DFT results

CsCl-type CoSi (Pm-3m), Ta substituting for Co, 1 in 16; r²SCAN; electronic DOS in a window of about ±0.4 eV centered on the Fermi energy 0.275 states/eV per atom; DOS spin polarization near E_F -2.19 %; total magnetization of the cell 11.88 μB; largest local magnetic moment (spin contribution) 0.972 μB
orthorhombic Y₂AgNi₃Ge₄ (C222, orthorhombic); DFT-LDA; electronic DOS in a window of about ±0.4 eV centered on the Fermi energy 0.482 states/eV per atom
orthorhombic LiTaO₃ (Cmcm, orthorhombic), (010) surface, 11.3 Å film; DFT-LDA; electron work function 5.6 eV
orthorhombic Hf₂MoPtSi₂ (Pmc2₁, orthorhombic), (110) surface, 10.1 Å film; r²SCAN; surface energy per unit area 2.5 J m⁻²
tetragonal CrRh₆Sn (P4/mmm, tetragonal), lead at the tin position, 1 in 4; r²SCAN; electronic DOS in a window of about ±0.4 eV centered on the Fermi energy 0.873 states/eV per atom; DOS spin polarization near E_F 21.10 %; total magnetization of the cell 4.141 μB; largest local magnetic moment (spin contribution) 2.369 μB
rhombohedral Zn₅SSe₃Te (R3m, rhombohedral), (11-20) surface, 8.0 Å film; PBEsol+D3(BJ); calculated E_g 2.0 eV
tetragonal Ca₄AsBiO (I4mm, tetragonal), hydrogen at the oxygen position, 1 in 5; HSE; energy of substitution 5.7 eV
orthorhombic Ca₂MgAsBi (Cmc2₁, orthorhombic); r²SCAN; formation energy per atom -1.1 eV/atom
hexagonal Al₃As₂Sb (P6₃mc, hexagonal), (10-10) surface, 7.1 Å film; DFT-LDA (remark: doubtful: it includes the strain energy of another functional's geometry); surface energy per unit area 0.7 J m⁻²
In6As5Sb (P-1), neutral Li interstitial, 24-atom cell, from the pure elements; r²SCAN (remark: doubtful: it includes the strain energy of another functional's geometry); formation enthalpy -0.7 eV
TaVPt6 (P4/mmm), neutral V-on-Ta antisite, 32-atom cell; r²SCAN+rVV10 (remark: doubtful); total magnetization of the cell 9.18 μB
orthorhombic Ir₂Rh (Immm, orthorhombic), (001) surface, 8.1 Å film; HSE; calculated E_g 0.0 eV
hexagonal ZrCrGe (P-62m, hexagonal), (10-10) surface, 17.5 Å film; WC; electron work function 3.4 eV
Pd6Ga8Al (R-3); vdW-DF-cx; electronic DOS in a window of about ±0.4 eV centered on the Fermi energy 0.254 states/eV per atom
orthorhombic AgCNS (Pnnm, orthorhombic), selenium at the nitrogen position, 1 in 8; TM (remark: doubtful: it includes the strain energy of another functional's geometry); energy of substitution 2.0 eV
pyrochlore Tl₂Pt₂O₇, gallium at the thallium position, 1 in 8; WC (remark: doubtful: it includes the strain energy of another functional's geometry); energy of substitution -1.9 eV
tetragonal Sc₂Ti₂Ge₂N (I4/mmm, tetragonal), (100) surface, 4.0 Å film; HSE; calculated E_g 0.0 eV
La2PtAs2 (P63/mmc), (10-10) surface, 11.3 Å film; r²SCAN; electronic DOS in a window of about ±0.2 eV centered on the Fermi energy 0.254 states/eV per atom
Zr2IrPtSi2 (Pmn21); MACE-MPA-0 (machine-learned potential); lowest optical-branch frequency at the BZ center (negative for an imaginary mode) 85.40 1/cm
monoclinic ordered PtS₁.₅Se₀.₅ (C2/m, monoclinic), 2D form, 1 layer; HSE06+D3; VBM depth below vacuum 6.6 eV
cubic IrRh₃ (Pm-3m, cubic), (111) surface, 10.9 Å film; r²SCAN; surface energy per unit area 2.3 J m⁻²
orthorhombic ScIn₃GaN₅ (Imm2, orthorhombic), (100) surface, 6.9 Å film; GGA-PBEsol (remark: doubtful: the cells may differ in a second way, such as a distortion that only some of them made, so their differences needn't come from the stated change); CBM depth below vacuum 4.4 eV
Y3Rh4In7 (P-1); optB88-vdW; electronic DOS in a window of about ±0.4 eV centered on the Fermi energy 0.578 states/eV per atom
monoclinic CsKIn₂I₄ (P2/m, monoclinic), neutral cesium vacancy, 32-atom cell; r²SCAN; total magnetization of the cell 1 μB; largest local magnetic moment (spin contribution) 0.357 μB